Task: estimate the ωB97X-D3(BJ) result for gaseous GaH2(SMe)⁺ (doublet, cation of: dihydrido(methanethiolato)gallium).
Answer: zero-point vibrational energy 1.408 eV, lowest normal-mode frequency (harmonic) 17 cm^-1 and largest harmonic wavenumber 3193 cm^-1

Q: What does ωB97X-D3(BJ) give for gaseous SiMe3(OAc)⁺ (doublet, cation of: (acetato)trimethylsilane)?
A: The zero-point vibrational energy is 4.402 eV.

Task: estimate the ωB97X-D3(BJ) result for gaseous Ni(C2H4)⁺ (doublet, cation of: (ethylene)nickel).
Answer: zero-point vibrational energy 1.459 eV, lowest normal-mode frequency (harmonic) 309 cm^-1 and largest harmonic wavenumber 3247 cm^-1

Task: estimate the ωB97X-D3(BJ) result for gaseous SiH2FI⁻ (doublet, anion of: fluoroiodosilane).
Answer: zero-point vibrational energy 0.503 eV, lowest normal-mode frequency (harmonic) 141 cm^-1 and largest harmonic wavenumber 2152 cm^-1

Task: estimate the ωB97X-D3(BJ) result for gaseous Pt(CO)2(PF3)⁻ (doublet, anion of: dicarbonyl(trifluorophosphine)platinum).
Answer: zero-point vibrational energy 0.689 eV